Calculated properties

compound  symmetry  functional  remark  energy of mixing from PtAuSn8 and PtAuGe8 in the C222 structure [meV/atom]
PtAuSn3Ge5  P1  DFT-PBE  doubtful: it includes the strain energy of another functional's geometry  6.650
Au1 Ge2 Pt1 Sn6  P1, no. 1  DFT-PBE  doubtful: it includes the strain energy of another functional's geometry  7.954